Formula & Case & Theory & Remark & Franck–Condon (vertical) charge transition level, +1 → 0, above the GaAs valence band edge [eV] & Reorganisation energy released in charge state 0 after vertical charge transition from +1 [eV] & Franck–Condon (vertical) charge transition level, 0 → +1, above the GaAs valence band edge [eV] & Reorganisation energy released in charge state +1 after vertical charge transition from 0 [eV] & Configuration-coordinate difference ΔQ between the +1 and 0 charge states [amu^½ Å] \\
\hline
As vacancy near the interface of pseudomorphic Al$_{0.25}$Ga$_{0.75}$As on GaAs(001) & 5.0 Å into the Al0.25Ga0.75As from interface 1, at a site bonded to 1 Al + 3 Ga & HSE & one site in one model; a metastable level; includes a wider rearrangement of the stack; this method missed its lab check; includes rebonding & 1.23 & 0.52 & 0.27 & 0.44 & 38.4 \\
interstitial H near the HfO$_2$/GaAs(110) interface & 6.2 Å into the GaAs from interface 2, the lower (110) face of GaAs against HfO2, bonded to 1 As + 1 Ga at charge +1, bonded to 1 Ga at charge -1 & HSE & one site in one model; one charge is only metastable; its depth differs with its charge; this method missed its lab check; includes rebonding & 1.60 & 0.33 & 0.80 & 0.46 & 9.3 \\